DFT results

lithium iron arsenide (LiFeAs) (P4/nmm) by r2SCAN -> mass density 4.84 g/cm³, E_coh 3.53 eV per atom, DOS at EF 0.08 per eV per atom
CeNiSi2 (Cmcm) by r2SCAN -> mass density 6.20 g/cm³, energy relative to the most stable decomposition products -42 meV per atom, E_coh 5.34 eV per atom, DOS at EF 0.88 per eV per atom; vs experiment: density 6.12 g/cm³ (CeNiSi2 type, X-ray density, X-ray diffraction)
BePO3F (P2221) by r2SCAN+rVV10 -> mass density 2.50 g/cm³, energy relative to the most stable decomposition products 5 meV per atom, E_coh 5.59 eV per atom
Sc2Co3Al (P63/mmc) by r2SCAN -> mass density 5.56 g/cm³, E_coh 4.69 eV per atom, DOS at EF 0.714 per eV per atom
K2PdTe2 (Immm) by PBEsol -> mass density 4.60 g/cm³
LiBiCr2O6 (Imm2) by r2SCAN -> mass density 6.63 g/cm³, E_coh 4.67 eV per atom, DOS at EF 0.321 per eV per atom
RbInH (R-3m) by r2SCAN -> mass density 3.88 g/cm³, energy relative to the most stable decomposition products -13 meV per atom, E_coh 2.09 eV per atom, DOS at EF 0.02 per eV per atom
ScZrAs2 (R-3m) by r2SCAN -> mass density 5.84 g/cm³, energy relative to the most stable decomposition products 14 meV per atom, E_coh 5.32 eV per atom, DOS at EF 0.43 per eV per atom
InSCl (R3m) by r2SCAN+rVV10 -> mass density 4.11 g/cm³, energy relative to the most stable decomposition products 18 meV per atom, E_coh 3.41 eV per atom
Rh2VGa (Fm-3m) by r2SCAN -> mass density 9.88 g/cm³, energy relative to the most stable decomposition products 38 meV per atom, E_coh 5.18 eV per atom, DOS at EF 0.80 per eV per atom
PbSnF8 (C2/m) by r2SCAN -> mass density 5.46 g/cm³, energy relative to the most stable decomposition products 26 meV per atom, E_coh 3.63 eV per atom
Na2MgBeF6 (Fm-3m) by r2SCAN -> mass density 3.19 g/cm³, energy relative to the most stable decomposition products 115 meV per atom, E_coh 4.61 eV per atom
Mn2MoGe (I4/mmm) by r2SCAN -> mass density 8.11 g/cm³, E_coh 4.04 eV per atom, DOS at EF 0.506 per eV per atom
KIrSe2 (R-3m) by r2SCAN+rVV10 -> mass density 7.19 g/cm³, E_coh 4.24 eV per atom
TlAuO (Cmmm) by rev-vdW-DF2 -> mass density 8.08 g/cm³, energy relative to the most stable decomposition products 199 meV per atom
Pr3Co11B4 (P6/mmm) by PBE -> mass density 8.26 g/cm³, energy relative to the most stable decomposition products 34 meV per atom, DOS at EF 0.90 per eV per atom
Na2MgO2 (P-3m1) by PBE -> mass density 2.24 g/cm³, energy relative to the most stable decomposition products 204 meV per atom, E_coh 3.57 eV per atom, DOS at EF 0.03 per eV per atom
CoMn2OsO6 (P21/c) by r2SCAN+U -> mass density 7.14 g/cm³, energy relative to the most stable decomposition products 91 meV per atom, DOS at EF 0.11 per eV per atom
CaC2O4F2 (Fdd2) by PBE -> mass density 2.06 g/cm³, E_coh 5.69 eV per atom
Y2CdS4 thiospinel by r2SCAN+D4 -> mass density 3.94 g/cm³, energy relative to the most stable decomposition products -2 meV per atom; vs experiment: density 3.94 g/cm³ (spinel, X-ray density)
MnNi6AlH (F-43m) by PBE -> mass density 7.80 g/cm³, energy relative to the most stable decomposition products 24 meV per atom, E_coh 4.49 eV per atom, DOS at EF 0.91 per eV per atom
RbIF8 (I4mm) by r2SCAN -> mass density 3.88 g/cm³, energy relative to the most stable decomposition products -55 meV per atom, E_coh 2.68 eV per atom
Ca4CoO5 (R-3m) by r2SCAN+U -> mass density 3.88 g/cm³
MgNi2Ga (Fm-3m) by r2SCAN -> mass density 7.01 g/cm³, energy relative to the most stable decomposition products 10 meV per atom, E_coh 3.77 eV per atom, DOS at EF 0.56 per eV per atom